Formula; Space group; System; Method; Remark; Electron effective mass m* [m₀]
Ca2BiSbO6; R-3, #148; -; WC; -; 0.59
Cs2SnCl2At2; I4/mmm, #139; at 1 GPa; DFT-PBEsol; -; 0.22
YSCl; Pmmn, #59; -; DFT (LDA); -; 0.74
ordered GeS0.5Se0.5; Pmn2_1, #31; +0.8% biaxial strain in the (010) plane; MS2; doubtful; 0.60
C10H4F2O2S; Pnma, #62; -; HSE06+D3; -; 2.61
In4SnSe4; Pa-3; -; r²SCAN+D3(BJ)-ATM; -; 0.14
AgZnGaS3; Cm; -1% biaxial strain in the (001) plane; hybrid DFT (HSE06); -; 0.20
MgPb3S3Se; R3m, #160; -; BLYP; -; 0.30
La4PdO7; C2/m; -3% uniaxial strain along [100]; DFT-PBEsol; doubtful: the gap is so narrow that the bands may be inverted; 0.47
C28H14O6; P2_1/c, #14; at 2 GPa; DFT (LDA); -; 1.98
Ca4ZnO5; I4, #79; -; DFT (LDA); -; 0.39
Mg2Zn3SeSTe3; C222_1, #20; -; DFT (r2SCAN); -; 0.18